Relaxed structures from a DFT study of atomic I adsorbed on Rh(111) precovered with 7.0 Cl per nm²

They can include metastable forms and reference structures, such as a clean host or a free molecule. Learned potentials proposed many of the starting structures, and made any amorphous part.

A slab (Cl7IRh64), relaxed in rev-vdW-DF2 with the first 32 atoms held:
72
Lattice="10.7803 0 0 -5.3901 9.336 0 0 0 22.5" pbc="T T F"
Rh 0 1.556 6
Rh 2.695 1.556 6
Rh 5.39 1.556 6
Rh 8.085 1.556 6
Rh -1.347 3.89 6
Rh 1.347 3.89 6
Rh 4.043 3.89 6
Rh 6.738 3.89 6
Rh -2.695 6.224 6
Rh 0 6.224 6
Rh 2.695 6.224 6
Rh 5.39 6.224 6
Rh -4.043 8.558 6
Rh -1.348 8.558 6
Rh 1.348 8.558 6
Rh 4.043 8.558 6
Rh 1.347 0.778 8.2
Rh 4.043 0.778 8.2
Rh 6.738 0.778 8.2
Rh 9.433 0.778 8.2
Rh 0 3.112 8.2
Rh 2.695 3.112 8.2
Rh 5.39 3.112 8.2
Rh 8.085 3.112 8.2
Rh -1.347 5.446 8.2
Rh 1.347 5.446 8.2
Rh 4.043 5.446 8.2
Rh 6.738 5.446 8.2
Rh -2.695 7.78 8.2
Rh 0 7.78 8.2
Rh 2.695 7.78 8.2
Rh 5.39 7.78 8.2
Rh 2.683 -0.001 10.378
Rh 8.081 0.009 10.37
Rh 10.763 0.004 10.395
Rh 1.352 2.331 10.379
Rh 4.037 2.345 10.377
Rh 6.716 2.345 10.398
Rh 9.422 2.333 10.375
Rh -2.696 4.669 10.364
Rh -0.005 4.678 10.375
Rh 2.684 4.681 10.395
Rh 5.379 4.668 10.37
Rh -4.048 7.011 10.37
Rh -1.368 7.015 10.398
Rh 1.338 7.001 10.37
Rh 4.05 6.998 10.374
Rh 0.002 9.335 10.379
Rh -0.02 1.538 12.547
Rh 2.673 1.569 12.525
Rh -1.365 3.9 12.517
Rh 1.354 3.917 12.546
Rh 6.725 3.873 12.544
Rh -2.687 6.244 12.544
Rh 2.683 6.206 12.548
Rh 5.379 6.231 12.522
Rh 1.339 8.563 12.518
Rh 4.053 8.578 12.548
Rh 5.398 1.584 12.559
Rh 8.051 1.577 12.573
Rh 4.004 3.914 12.586
Rh -0.035 6.243 12.571
Rh -1.368 8.537 12.56
Rh -4.082 8.58 12.586
Cl 3.968 0.826 14.386
Cl 6.742 5.443 14.374
Cl 2.682 7.786 14.381
I -0.035 3.136 14.671
Cl 7.405 1.801 14.775
Cl 3.681 4.203 14.836
Cl -0.562 6.702 14.769
Cl -4.498 8.72 14.835

A slab (Cl7IRh64), relaxed in rev-vdW-DF2 with the first 32 atoms held:
72
Lattice="10.7803 0 0 -5.3901 9.336 0 0 0 22.5" pbc="T T F"
Rh 0 1.556 6
Rh 2.695 1.556 6
Rh 5.39 1.556 6
Rh 8.085 1.556 6
Rh -1.347 3.89 6
Rh 1.347 3.89 6
Rh 4.043 3.89 6
Rh 6.738 3.89 6
Rh -2.695 6.224 6
Rh 0 6.224 6
Rh 2.695 6.224 6
Rh 5.39 6.224 6
Rh -4.043 8.558 6
Rh -1.348 8.558 6
Rh 1.348 8.558 6
Rh 4.043 8.558 6
Rh 1.347 0.778 8.2
Rh 4.043 0.778 8.2
Rh 6.738 0.778 8.2
Rh 9.433 0.778 8.2
Rh 0 3.112 8.2
Rh 2.695 3.112 8.2
Rh 5.39 3.112 8.2
Rh 8.085 3.112 8.2
Rh -1.347 5.446 8.2
Rh 1.347 5.446 8.2
Rh 4.043 5.446 8.2
Rh 6.738 5.446 8.2
Rh -2.695 7.78 8.2
Rh 0 7.78 8.2
Rh 2.695 7.78 8.2
Rh 5.39 7.78 8.2
Rh 2.691 0.006 10.363
Rh 5.391 0.008 10.382
Rh -1.346 2.338 10.376
Rh 1.329 2.329 10.384
Rh 4.028 2.329 10.39
Rh 6.737 2.333 10.372
Rh 0.003 4.674 10.375
Rh 2.696 4.673 10.376
Rh 5.374 4.662 10.381
Rh 8.071 4.664 10.383
Rh -4.041 7.008 10.373
Rh -1.36 6.996 10.383
Rh 1.33 6.996 10.39
Rh 4.045 7.005 10.372
Rh 2.686 9.331 10.374
Rh 5.374 9.334 10.383
Rh 2.691 1.525 12.537
Rh 8.095 1.563 12.537
Rh -1.334 3.899 12.535
Rh 1.366 3.901 12.543
Rh 6.733 3.865 12.528
Rh -2.723 6.238 12.544
Rh 2.715 6.239 12.547
Rh 5.415 6.235 12.545
Rh 4.037 8.522 12.546
Rh -4.027 8.57 12.536
Rh -1.344 8.564 12.534
Rh 1.33 8.569 12.54
Rh -0.04 1.575 12.556
Rh 5.411 1.564 12.568
Rh 4.01 3.908 12.552
Rh -0.007 6.192 12.571
Cl 1.836 0.478 14.532
Cl 9.337 1.491 14.545
Cl 5.992 2.847 14.546
Cl 2.657 3.865 14.545
Cl 6.756 6.247 14.545
Cl -0.737 4.981 14.558
Cl 3.423 7.34 14.559
I -0.031 8.553 14.815

A slab (Cl7IRh64), relaxed in rev-vdW-DF2 with the first 32 atoms held:
72
Lattice="10.7803 0 0 -5.3901 9.336 0 0 0 22.5" pbc="T T F"
Rh 0 1.556 6
Rh 2.695 1.556 6
Rh 5.39 1.556 6
Rh 8.085 1.556 6
Rh -1.347 3.89 6
Rh 1.347 3.89 6
Rh 4.043 3.89 6
Rh 6.738 3.89 6
Rh -2.695 6.224 6
Rh 0 6.224 6
Rh 2.695 6.224 6
Rh 5.39 6.224 6
Rh -4.043 8.558 6
Rh -1.348 8.558 6
Rh 1.348 8.558 6
Rh 4.043 8.558 6
Rh 1.347 0.778 8.2
Rh 4.043 0.778 8.2
Rh 6.738 0.778 8.2
Rh 9.433 0.778 8.2
Rh 0 3.112 8.2
Rh 2.695 3.112 8.2
Rh 5.39 3.112 8.2
Rh 8.085 3.112 8.2
Rh -1.347 5.446 8.2
Rh 1.347 5.446 8.2
Rh 4.043 5.446 8.2
Rh 6.738 5.446 8.2
Rh -2.695 7.78 8.2
Rh 0 7.78 8.2
Rh 2.695 7.78 8.2
Rh 5.39 7.78 8.2
Rh -0.005 0.01 10.375
Rh 2.683 0.014 10.395
Rh 5.38 0 10.37
Rh 8.084 0.001 10.364
Rh 1.339 2.333 10.37
Rh 4.05 2.33 10.374
Rh 6.732 2.344 10.37
Rh 9.412 2.348 10.398
Rh 0.002 4.667 10.378
Rh 2.691 4.677 10.37
Rh 5.373 4.672 10.396
Rh 8.074 4.667 10.378
Rh -4.038 7 10.379
Rh -1.353 7.013 10.377
Rh 1.327 7.013 10.399
Rh 4.032 7.001 10.375
Rh 2.683 1.538 12.548
Rh 5.38 1.563 12.522
Rh 8.094 1.575 12.544
Rh 1.339 3.896 12.517
Rh 4.053 3.91 12.549
Rh -2.716 6.237 12.525
Rh 5.371 6.207 12.548
Rh 1.335 8.54 12.545
Rh -4.037 8.585 12.547
Rh 4.025 8.568 12.518
Rh -0.035 1.575 12.571
Rh -1.367 3.869 12.561
Rh 6.699 3.912 12.586
Rh 2.66 6.245 12.573
Rh 0.008 6.252 12.557
Rh -1.386 8.582 12.585
Cl 6.739 0.774 14.374
Cl 2.681 3.12 14.382
Cl -1.417 5.498 14.386
I 5.355 7.804 14.672
Cl -0.574 2.04 14.765
Cl 6.29 4.053 14.836
Cl 2.033 6.473 14.78
Cl -1.72 8.878 14.833

A slab (Cl7IRh64), relaxed in rev-vdW-DF2 with the first 32 atoms held:
72
Lattice="10.7803 0 0 -5.3901 9.336 0 0 0 22.5" pbc="T T F"
Rh 0 1.556 6
Rh 2.695 1.556 6
Rh 5.39 1.556 6
Rh 8.085 1.556 6
Rh -1.347 3.89 6
Rh 1.347 3.89 6
Rh 4.043 3.89 6
Rh 6.738 3.89 6
Rh -2.695 6.224 6
Rh 0 6.224 6
Rh 2.695 6.224 6
Rh 5.39 6.224 6
Rh -4.043 8.558 6
Rh -1.348 8.558 6
Rh 1.348 8.558 6
Rh 4.043 8.558 6
Rh 1.347 0.778 8.2
Rh 4.043 0.778 8.2
Rh 6.738 0.778 8.2
Rh 9.433 0.778 8.2
Rh 0 3.112 8.2
Rh 2.695 3.112 8.2
Rh 5.39 3.112 8.2
Rh 8.085 3.112 8.2
Rh -1.347 5.446 8.2
Rh 1.347 5.446 8.2
Rh 4.043 5.446 8.2
Rh 6.738 5.446 8.2
Rh -2.695 7.78 8.2
Rh 0 7.78 8.2
Rh 2.695 7.78 8.2
Rh 5.39 7.78 8.2
Rh 0.005 0.001 10.374
Rh 2.71 0.011 10.396
Rh 5.39 0.009 10.377
Rh 8.078 -0.001 10.383
Rh -1.348 2.343 10.374
Rh 1.347 2.336 10.369
Rh 4.046 2.335 10.37
Rh 6.743 2.348 10.392
Rh -2.694 4.668 10.369
Rh 0.013 4.681 10.395
Rh 2.694 4.677 10.371
Rh 5.379 4.664 10.379
Rh -4.044 7.01 10.369
Rh -1.352 7.001 10.383
Rh 1.352 7.003 10.378
Rh 4.054 7.006 10.392
Rh 2.699 1.537 12.545
Rh 0.013 1.567 12.524
Rh 8.074 1.585 12.545
Rh 1.331 3.911 12.542
Rh 4.047 3.897 12.528
Rh 6.74 3.87 12.549
Rh -2.692 6.229 12.522
Rh 5.374 6.247 12.546
Rh 4.055 8.54 12.546
Rh 1.364 8.571 12.53
Rh 5.421 1.575 12.576
Rh -1.322 3.905 12.562
Rh 0.011 6.202 12.562
Rh 2.726 6.241 12.578
Rh -4.015 8.574 12.567
Rh -1.36 8.588 12.556
Cl 2.667 3.111 14.375
Cl 6.726 5.455 14.38
Cl 0.05 7.834 14.387
I 9.446 0.802 14.672
Cl 5.72 1.879 14.828
Cl -0.815 4.372 14.763
Cl 3.111 6.394 14.831
Cl -3.399 8.811 14.775

A slab (Cl7IRh64), relaxed in rev-vdW-DF2 with the first 32 atoms held:
72
Lattice="10.7803 0 0 -5.3901 9.336 0 0 0 22.5" pbc="T T F"
Rh 0 1.556 6
Rh 2.695 1.556 6
Rh 5.39 1.556 6
Rh 8.085 1.556 6
Rh -1.347 3.89 6
Rh 1.347 3.89 6
Rh 4.043 3.89 6
Rh 6.738 3.89 6
Rh -2.695 6.224 6
Rh 0 6.224 6
Rh 2.695 6.224 6
Rh 5.39 6.224 6
Rh -4.043 8.558 6
Rh -1.348 8.558 6
Rh 1.348 8.558 6
Rh 4.043 8.558 6
Rh 1.347 0.778 8.2
Rh 4.043 0.778 8.2
Rh 6.738 0.778 8.2
Rh 9.433 0.778 8.2
Rh 0 3.112 8.2
Rh 2.695 3.112 8.2
Rh 5.39 3.112 8.2
Rh 8.085 3.112 8.2
Rh -1.347 5.446 8.2
Rh 1.347 5.446 8.2
Rh 4.043 5.446 8.2
Rh 6.738 5.446 8.2
Rh -2.695 7.78 8.2
Rh 0 7.78 8.2
Rh 2.695 7.78 8.2
Rh 5.39 7.78 8.2
Rh 2.684 0 10.37
Rh 5.389 0.001 10.364
Rh 8.081 0.009 10.375
Rh 10.769 0.014 10.395
Rh 1.355 2.33 10.374
Rh 4.037 2.343 10.37
Rh 6.717 2.347 10.398
Rh 9.423 2.333 10.37
Rh -2.692 4.666 10.378
Rh -0.004 4.677 10.37
Rh 2.678 4.671 10.395
Rh 5.378 4.667 10.377
Rh -4.048 7.013 10.377
Rh -1.369 7.013 10.398
Rh 1.337 7.001 10.375
Rh 4.047 7 10.378
Rh -0.013 1.537 12.548
Rh 2.684 1.562 12.522
Rh 5.399 1.575 12.544
Rh -1.356 3.895 12.517
Rh 1.358 3.911 12.548
Rh 2.675 6.207 12.548
Rh 5.368 6.237 12.525
Rh -1.36 8.541 12.544
Rh 1.331 8.568 12.519
Rh 4.047 8.583 12.548
Rh 8.05 1.575 12.572
Rh 4.003 3.913 12.586
Rh 6.718 3.87 12.559
Rh -0.034 6.245 12.573
Rh -2.687 6.252 12.558
Rh -4.082 8.581 12.586
Cl 4.044 0.777 14.373
Cl -0.012 3.119 14.381
Cl 6.665 5.489 14.384
I 2.661 7.8 14.673
Cl 7.527 2.022 14.773
Cl 3.594 4.054 14.836
Cl -0.677 6.474 14.775
Cl -4.409 8.864 14.836
